{"formula": "cubic Ag1 Ca1 La1 Pd1", "sg": "F-43m", "xc": "r²SCAN", "electronic density of states near the Fermi level (within about 0.2 eV) [states/eV per atom]": 0.629, "average electron speed at the Fermi level [10⁵ m/s]": 5.429, "directionally averaged bare plasma frequency [eV]": 4.588, "product of resistivity and electron mean free path, averaged over directions [10⁻¹⁶ Ω m²]": 13.17}
{"formula": "tetragonal C1 Ru2 Y1 Zn2", "sg": "P4/mmm", "xc": "BLYP", "electronic density of states near the Fermi level (within about 0.2 eV) [states/eV per atom]": 0.477}